First-principles data

Formula & Space group & Case & measured & Method & Calculated electronic band gap [eV] \\
\hline
Na3LaCl6(11-20) surface & R-3 & slab thickness = 10.5 Å & - & HISS & 6.4 \\
AuSn(1 0 0) surface & Pnma & slab thickness = 8.7 Å & bulk AuSn (B8_1, P63/mmc): band gap = 0 eV (a metal, no gap) & HSE06 & 0.0 \\
ordered SrSe0.8Te0.2(1 0 0) surface & I4/m & slab thickness = 14.9 Å & - & PBEsol+D3(BJ) & 2.2 \\
Zn5Te3Se2 & C2 & - & - & GW (G₀W₀@PBEsol) & 2.3 \\